Simulation summary

Task: estimate the the study of a defect in HSE06 (with r²SCAN's lattice and size correction) result for an O interstitial (O(i)) in orthorhombic Ag3SbS4 in Pmn21.
Answer: HSE06 donor charge transition level below the conduction band minimum 1.08 eV and deepest defect level from the nearest band edge (HSE06) 0.28 eV

Task: estimate the HSE06 result for rhombohedral rubidium lithium gallium fluoride Rb2LiGaF6 in R-3m.
Answer: calculated VBM–CBM gap 9.02 eV